Computed values

r²SCAN+rVV10 gives a bilayer of GaSe-type GaInTe2 (Te-Ga-In-Te from the bottom) midway between AbbA BccB and AbbA CaaC stacking (sites labeled bottom to top, uppercase for anions and lowercase for cations) (remark: not checked against measurements) an energy relative to AbbA BccB stacking of 21.46 meV per unit cell, an interlayer spacing between the facing atomic planes of 3.616 Å and an electrostatic potential step (vacuum above minus below) of -233.1 mV.